First-principles data

| Crystal | System | Functional | Remark | E(TS) − E(adsorbed reactants) [eV] | TS energy relative to isolated reactants [eV] | E_a (reverse) [eV] |
|---|---|---|---|---|---|---|
| H/Si(110) at a coverage of one H on every top-layer Si atom | etch step (*Si)(*SiH)2SiF + HF(g) → (*Si)(*SiH)SiF2 + *SiH2 (HF breaking the Si-Si chain bond), periodic slab with a lateral area of 1.25 nm² | RPBE//r2SCAN+rVV10 | r2SCAN+rVV10 missed its lab check on barriers | 1.94 | 1.85 | 1.60 |